DFT results

1. CaLa2Zn intermetallic (space group Immm, no. 71), (010) face, slab thickness = 10.8 Å: vdW-DF-cx (remark: doubtful: it includes the strain energy of another functional's geometry) surface energy 0.97 J/m²
2. Fe2Ni5 intermetallic (space group C2/c, no. 15): r²SCAN+rVV10 (remark: doubtful: it includes the strain energy of another functional's geometry) energy of formation -0.05 eV per atom
3. BiTe2Br4 (space group P-1): r²SCAN+rVV10 energy of formation -0.70 eV per atom
4. antiperovskite Sr3GeO (space group Pnma, no. 62), S_{O}, on 1 of 8 sublattice sites: r²SCAN substitution energy 2.23 eV
5. HfGeO4 (space group I41/a, no. 88), Ir_{Ge}, doped with 12.5% iridium: r²SCAN net spin moment of the cell 1 μB, largest spin moment on one atom 0.519 μB
6. LaRuZn intermetallic (space group P-62m, no. 189), (10-10) face, slab thickness = 6.0 Å: HSE (remark: doubtful: it includes the strain energy of another functional's geometry) surface energy 1.06 J/m²
7. Ba2Mn2AlIn5 intermetallic (space group I4/mmm, no. 139): r²SCAN (remark: not the ground state) Poisson's ratio (Hill average) 0.248, longitudinal speed of sound in a polycrystal 3.711 km/s, transverse speed of sound in a polycrystal 2.147 km/s, elastic Debye temperature 236.7 K
8. calcium tungsten oxide (CaWO4) (space group I41/amd, no. 141), Ta_{W}, on 1 of 6 sublattice sites: r²SCAN net spin moment of the cell 1 μB, largest spin moment on one atom 0.219 μB
9. H2Ti6O13 (space group C2/m, no. 12), neutral V_{H}, pure-element reservoirs, 42-atom supercell: r²SCAN defect formation energy 3.16 eV
10. Sr4PSbCl2 (space group P2/m): SCAN (remark: doubtful: it includes the strain energy of another functional's geometry) energy of formation -1.83 eV per atom
11. (11-20)-oriented Ti4C2SSe surface (space group P-6m2, no. 187), slab thickness = 6.4 Å: PET-OMat-S (machine-learned potential) surface energy 1.98 J/m²
12. Nb6Mo5Al intermetallic (space group C2/m, no. 12), neutral V_{Mo} (site 3 of 3), pure-element reservoirs, 24-atom supercell: MS2 (remark: doubtful: it includes the strain energy of another functional's geometry) defect formation energy 2.87 eV